Q: What does r2SCAN give for a neutral missing oxygen atom (next to 1 Nb and 2 Ru) in RuNbO4 (Cmmm) (24-atom cell)?
A: The mean outward relaxation of the nearest neighbours around the defect is -0.386 angstrom and the maximum atomic displacement in the host lattice is 0.646 angstrom.

Q: What does PBE give for a neutral Hf-on-V antisite in HfVO4 (Cmmm) (24-atom cell)?
A: The mean outward relaxation of the nearest neighbours around the defect is 0.102 angstrom and the maximum atomic displacement in the host lattice is 0.112 angstrom.

Q: What does r2SCAN give for a neutral molybdenum antisite on the tungsten site (site 2 of 2) in W2MoN3 (Amm2) (30-atom cell)?
A: The mean outward relaxation of the nearest neighbours around the defect is 0.032 angstrom and the maximum atomic displacement in the host lattice is 0.040 angstrom.

Task: estimate the PBEsol result for a neutral missing arsenic atom in cubic gallium arsenide (32-atom cell).
Answer: mean outward relaxation of the nearest neighbours around the defect -0.266 angstrom and maximum atomic displacement in the host lattice 0.266 angstrom